First-principles data

According to MS0, InLaOSe2 in Aem2, #39 has a calculated largest energy gap near the Fermi level of 1.443 eV and a calculated gap between the highest occupied and lowest unoccupied levels of 1.443 eV.
According to HSE06, GaAuMg6 in I4/mmm, #139 (remark: doubtful: it includes the strain energy of another functional's geometry) has a ΔHf of -0.17 eV per atom.
At the HSE06 level, Zn substituting for Cu (next to 7 La and 2 Ru) in La4RuCu3 in Pmm2 (1 in 12) shows a density of states within about 0.4 eV of the Fermi energy of 0.655 states/eV per atom.
According to PBEsol+DMFT, L21 GaMnCo2 has a largest persistent d-electron local moment in the paramagnet of 3.238 μB and a maximum short-time (τ = 0) d-shell moment of 3.460 μB.
According to PBEsol, Bi substituting for Pb in Tl2Pb2Se3 in P-1 (1 in 8) has a substitutional energy of 0.66 eV.
At the r2SCAN level, a neutral Nb-on-Ta antisite in Ta2Nb5 in C2/m (28-atom cell, Nb-rich) shows an E_form of -0.01 eV.
According to PBEsol, Co2LaSiP in I4mm, #107 has an a-axis lattice constant of 3.929 Å, a lattice parameter c of 9.835 Å, a crystallographic density Dx of 6.910 g/cm3, an avg. NN distance rNN of 2.413 Å and a shortest interatomic distance of 2.239 Å.
According to PBEsol+DMFT, iron replacing aluminum (next to 9 Al and 3 Mo) in Al5Mo in R-3c, #167 (10% Fe) has a largest persistent d-electron local moment in the paramagnet of 1.168 μB and a maximum short-time (τ = 0) d-shell moment of 2.040 μB.
At the LDA level, phosphorus replacing germanium (site 1 of 8) in SnGe8Si3 in P3m1, #156 (1 in 32) (remark: doubtful: it includes the strain energy of another functional's geometry) shows a substitutional energy of 0.32 eV.
According to PBEsol, Sc2Y2Sb3Te in Cmmm, #65 has a calculated band gap Eg of 0.00 eV.
At the rev-vdW-DF2 level, a neutral titanium-site vacancy (next to 6 Se) in ordered Hf0.6Ti0.4S0.4Se1.6 in P3m1, #156 (45-atom cell, from the pure elements) (remark: doubtful: it includes the strain energy of another functional's geometry) shows an E_form of 4.99 eV.
According to HSE06, a (001) slab of ordered Sn0.5Ge0.25Si0.25 in P21/m, #11 (7.0 Å film, hydrogen-capped) has an ionisation energy of 5.00 eV.
According to PBEsol, Pt2CuZn in R-3m (remark: without LO-TO splitting) has a maximum zone-center phonon frequency (no LO-TO splitting) of 241 cm-1.
At the OFR2 level, RhIr2Nb in P4/mmm, #123 shows a density of states within about 0.4 eV of the Fermi energy of 0.469 states/eV per atom.
According to r2SCAN, Ag2BeSiSe4 in I-4, #82 has a V/N of 22.3 Å³/atom.
According to N12, güggenite (Cu2MgO3) has a density of states within about 0.4 eV of the Fermi energy of 0.367 states/eV per atom.
According to HSE06, PtSiS3 in C2/m, #12 has a photon energy at which the absorption coefficient reaches 10 μm⁻¹ of 3.475 eV, a reflectance (589 nm) of 21.22 %, a refractive index at a wavelength of 589 nm of 2.708, a 589 nm extinction coefficient of 0.000, a refractive index at a wavelength of 193 nm of 2.591 and a 193 nm extinction coefficient of 1.272.
According to r2SCAN+D3(BJ), a neutral tantalum-site vacancy in Sn2TaS4Se2 in P-3m1, #164 (36-atom cell) has an average outward relaxation of the first-neighbor shell around the defect of 0.033 Å and a maximum atomic displacement in the host lattice of 0.266 Å.
At the HISS level, a (11-20) slab of MoTa2N3 in P-6m2, #187 (5.8 Å film) shows a calculated band gap Eg of 0.00 eV.
According to r2SCAN+rVV10, a (10-10)-oriented film of TlYMg (about 13 Å thick, with In for the outermost Tl) has a work function of 3.55 eV.
At the SCAN level, ordered Ta0.25Nb0.75As0.5P0.5 in C2, #5 (remark: doubtful: it includes the strain energy of another functional's geometry) shows a ΔHf of -0.85 eV per atom.
At the r2SCAN level, the (001) surface of Hf2TaGe6 in C222 (20.7 Å film) shows a work function of 3.86 eV.
According to HSE06, the (110) surface of TaPtCuZn in F-43m (4.3 Å film) has a calculated band gap Eg of 0.00 eV.
At the PBEsol level, a neutral gold-site vacancy (site 4 of 5) in Zn3AgAu12 in P4/mmm, #123 (32-atom cell, from the pure elements) shows an E_form of 0.65 eV.
According to HISS, a (101) slab of Cr3B2 in P4/mbm, #127 (8.9 Å film) has a calculated band gap Eg of 0.00 eV. In the lab, bulk Cr3B2 (phase not stated) shows a band gap of 0 eV (metallic, no gap).
According to PBEsol, a (100) slab of InSc2N3 in Pmmn, #59 (9.6 Å film) has a specific surface energy of 2.37 J/m2.
According to PBEsol, vanadium replacing titanium in Ga4MnTi in P4/mmm, #123 (1 in 4) has a density of states within about 0.4 eV of the Fermi energy of 0.327 states/eV per atom, a DOS spin polarization near EF of 0.27 %, a net magnetic moment of the simulation cell (spin only) of 0.165 μB and a maximum site-projected spin moment of 0.169 μB.
According to HSE06+D3(BJ), a freestanding sheet of GeAs2 in Pbam, #55 (2 layers) has a CBM effective mass of 0.19 m0.
At the HSE06 level, a (110)-oriented film of GaFeV (about 10 Å thick) shows a density of states within about 0.2 eV of the Fermi energy of 0.504 states/eV per atom.
According to optB88-vdW, a (100) slab of Pt2Ti2Mg in P4/mbm, #127 (7.5 Å film) (remark: doubtful: it includes the strain energy of another functional's geometry) has a specific surface energy of 2.24 J/m2.
At the r2SCAN+D3(BJ) level, MgSc5Ir4 in P4/mmm shows a density of states within about 0.2 eV of the Fermi energy of 0.312 states/eV per atom.
At the vdW-DF-cx level, mercury replacing aluminum in AlCdAsSe in R3m, #160 (1 in 7) (remark: doubtful: it includes the strain energy of another functional's geometry) shows a substitutional energy of 2.13 eV.